Calculated properties

crystal  space group  functional  calculated bandgap [eV]  experiment
YGeSbTe4  Cm  HSE06  0.91  -
Tl2Hg4AlBr3Cl6  P1  an optimally tuned hybrid with spin-orbit coupling  5.03  -
Cu2ZnSnSe2S2  Fmm2  HSE06  0.91  -
calcium zirconate  R-3c  HSE06  5.51  -
CsGe8H  P2/m  HSE06  0.94  -
BeZn3Al4Sb4Te4  R3m  HSE06  2.06  -
PbThTeO6  P212121  HSE06  4.09  -
CsGaSn24Ge4Sb4  F-43m  HSE06  0.74  -
Li3Cu3As2S8  P-4  HSE06  1.65  -
tantalum vanadium oxide TaVO4  Cmmm  r2SCANh  1.76  -
Be3Sn2P4Se  I-4m2  DD-r2SCANH with spin-orbit coupling  1.92  -
cubic aluminum arsenide  -  HSE06  2.08  band gap 2.16 eV (cubic, indirect)
LiAlSiS4  I222  HSE06  4.70  -
zinc gallium tin nitride ZnGa2SnN4  Pc  r2SCANh  2.04  -
Mg-Nb-Ag-In compound Mg2Nb2Ag5In  P4mm  PBEsol  0.00  -
chalcopyrite copper gallium sulfide  I-42d  HSE06  2.15  band gap 2.49 eV (chalcopyrite, direct)
δ-zinc chloride  -  HSE06+D3  5.57  -
magnesium tin oxide Mg2Sn3O8  P6_3mc  HSE06  4.03  -
rubidium mercury cadmium fluoride RbHgCdF6  F-43m  r2SCAN  0.00  -
SrGe2O5  C2/c  HSE06  4.35  -
BeB2S4  I-4  HSE06  3.30  -
cadmium beryllium telluride CdBeTe2  I-42d  HSE06  2.73  -
chalcopyrite magnesium silicon nitride  I-42d  r2SCANh  4.77  MgSiN2 (Pna21): band gap 5.6 eV (X-ray emission and absorption)
Na3Li2SbO5  C2/m  G0W0 with spin-orbit coupling  5.01  -